harmonic transition-state theory on rev-vdW-DF2 run on reaction Ir(MeCp)(chd)* → Ir(cyclo[C(CH2)CHCHCHCH])(chd)* + H* on Ir(211) precovered with 7.7 NH per nm², 1.82 nm² cell, chd: 1,3-cyclohexadiene (remark: this method missed its lab check on clean surfaces' barriers; an adsorbate's ring lies on the surface, and has nearly left its metal; may be too fast, as any rise to the separated fragments isn't counted) finished: lg(k_fwd/s⁻¹) at 200 °C = 3.5, lg(k_fwd/s⁻¹) at 300 °C = 5.1, lg(k_fwd/s⁻¹) at 400 °C = 6.2
harmonic transition-state theory on optB88-vdW//rev-vdW-DF2 run on the reaction Rh(CH3C(O)CHC(CH2)O)* → Rh* + CH3C(O)CHC(CH2)O* on Rh(100) (remark: the same calculation in rev-vdW-DF2 missed its lab check on barriers; the barrier may be too low, as DFT didn't follow the whole path; an earlier saddle may be higher) finished: lg(k_fwd/s⁻¹) at 200 °C = 2.5, lg(k_fwd/s⁻¹) at 300 °C = 4.2, lg(k_fwd/s⁻¹) at 400 °C = 5.5, log10 of the reverse reaction rate per site in s⁻¹ at unit coverages and 300 °C = 5.4